{"formula": "splitting of RhCl(PF₃)₂* into RhCl(PF₃)* and PF₃* on the (211) face of rhodium with preadsorbed chlorine at 5.6 × 10¹⁴ cm⁻²", "case": "periodic surface cell of 1.78 square nanometres", "xc": "optB88-vdW//rev-vdW-DF2", "remark": "the same calculation in rev-vdW-DF2 missed its lab check on clean surfaces' barriers", "TS energy vs. gas-phase reactant [eV]": -2.92}
{"formula": "reaction Mo(C6H6)(CO)3* → Mo(cyclo[CCHCHCHCHCH])(CO)3* + H* on Mo(110) precovered with 11.4 O per nm²", "case": "periodic surface cell of 1.75 square nanometres", "xc": "RPBE//rev-vdW-DF2", "remark": "the layer has a lower arrangement that the search missed; the layer rearranges into a higher form than its reference, and a lower one may exist; any barrier to entering the layer is left out", "TS energy vs. gas-phase reactant [eV]": 3.16}